First-principles data

When Bi3Sb2Br5F10 (C2/m) is calculated with r2SCAN+rVV10, the volume is 19.8 Å^3/atom.